DFT results

Fe2Al2Si3 [P-1] by r2SCAN meta-GGA => calculated E_gap 0.1 eV
Y2Co5Cu2 [R-3m] by r2SCAN meta-GGA => max. atomic moment 1.67 Bohr magnetons, saturation magnetization 0.57 T, absolute value of the spin polarization at EF 38 %, ferromagnetic stabilization energy relative to the lowest competing magnetic order 10.6 meV per magnetic atom